compound & space group & system & method & remark & result & experiment \\
\hline
cubic AlLaO₃ & - & ε_biax = -0.8% in the (001) plane & PBEsol & doubtful & hole mass (harmonic mean over directions) 0.882 m_e & - \\
SiO2 & P1 & +1% biaxial strain in the (001) plane, other dimensions held & PBEsol & doubtful & hole mass (harmonic mean over directions) 4.610 m_e & - \\
Mg2TiGeO6 & R3 & +1.2% biaxial strain in the (0001) plane & RPBE & doubtful & hole mass (harmonic mean over directions) 2.022 m_e & - \\
Sb2Te3 & - & sheet & PBEsol & doubtful & hole mass (harmonic mean over directions) 0.670 m_e & - \\
rhombohedral Li₂NbO₆Ta & No. 146 & shear strain of +0.75% between the [11-20] and [0001] directions & PBE & - & hole mass (harmonic mean over directions) 1.951 m_e; energy relative to the unstrained cell 0.118 meV/atom; shear stress 0.482 GPa & - \\
orthorhombic CaO₆SrTi₂ & No. 38 & ε_biax = -2% in the (001) plane & LDA & - & hole mass (harmonic mean over directions) 1.191 m_e; energy relative to the unstrained cell 11.52 meV/atom; mean in-plane stress, positive in tension -8.361 GPa & - \\
LuAlO3 & Imma & +3% shear strain between [100] and [010] & PBEsol & - & hole mass (harmonic mean over directions) 1.050 m_e; energy relative to the unstrained cell 2.547 meV/atom; shear stress 2.743 GPa & - \\
monoclinic Al₃BIn₂N₆ & No. 8 & - & GLLB-SC & doubtful & hole mass (harmonic mean over directions) 0.785 m_e & - \\
monoclinic MgO₄Zn₃ & No. 6 & +1.5% biaxial strain parallel to (010), zero out-of-plane strain & r2SCAN & - & hole mass (harmonic mean over directions) 0.754 m_e; energy relative to the unstrained cell 5.180 meV/atom; mean in-plane stress, positive in tension 4.672 GPa & - \\
monoclinic CdHgTe₅Zn₃ & No. 8 & uniaxial [001] strain of +3% & PBEsol & - & hole mass (harmonic mean over directions) 0.112 m_e; energy relative to the unstrained cell 2.898 meV/atom; uniaxial stress, positive in tension 1.079 GPa & - \\
In2SiO5 & Pnma & - & PBE+D4 & doubtful & hole mass (harmonic mean over directions) 3.626 m_e & - \\
monoclinic GeO₄Sn₃ & No. 12 & at p = 6 GPa & GLLB-SC & doubtful & hole mass (harmonic mean over directions) 1.494 m_e & - \\
β-GaAlO3 & C2/m & +1.2% biaxial strain in the (010) plane & PBE & - & hole mass (harmonic mean over directions) 4.553 m_e; energy relative to the unstrained cell 3.316 meV/atom; mean in-plane stress, positive in tension 4.571 GPa & - \\
W2MoS5Se & Cm & +1% uniaxial strain along [010] & PBE+D3(BJ) & - & hole mass (harmonic mean over directions) 0.663 m_e; energy relative to the unstrained cell 1.136 meV/atom; uniaxial stress, positive in tension 2.124 GPa & - \\
NaCl-type SrTe & - & - & PBE & - & hole mass (harmonic mean over directions) 0.353 m_e & - \\
tetragonal BaO₆SrTi₂ & No. 123 & ε_biax = +2% in the (001) plane & r²SCAN+D3(BJ) & doubtful & hole mass (harmonic mean over directions) 1.210 m_e & - \\
Ga4P3As & Amm2 & at 3 GPa & PBE & - & hole mass (harmonic mean over directions) 0.181 m_e & - \\
trigonal BrPZn₂ & No. 156 & - & LAK & doubtful & hole mass (harmonic mean over directions) 0.313 m_e & - \\
orthorhombic HfO₁₀Sc₄Zr & No. 38 & - & PBE & - & hole mass (harmonic mean over directions) 1.579 m_e & - \\
tetragonal Cl₆Cs₂LaNa & No. 123 & at p = 8 GPa & LDA & doubtful & hole mass (harmonic mean over directions) 2.808 m_e & - \\
trigonal SSe₂Zn₃ & No. 156 & under uniaxial strain of +1% in the [1-100] direction, other dimensions fixed & PBEsol & - & hole mass (harmonic mean over directions) 0.256 m_e; energy relative to the unstrained cell 0.627 meV/atom; uniaxial stress, positive in tension 1.155 GPa & - \\
SnGeSi2O8 & Imm2 & +1.5% uniaxial strain along [010], other dimensions held & r2SCAN & - & hole mass (harmonic mean over directions) 1.396 m_e; energy relative to the unstrained cell 2.747 meV/atom; uniaxial stress, positive in tension 6.833 GPa & - \\
TiO2(B) & C2/m & -0.75% biaxial strain in the (100) plane & PBEsol & doubtful & hole mass (harmonic mean over directions) 4.308 m_e & unstrained TiO2 (anatase, I41/amd): hole mass 0.8 m_e (298 K) \\
monoclinic Al₃GaSe₆ & No. 8 & - & r2SCAN & doubtful & hole mass (harmonic mean over directions) 1.065 m_e & - \\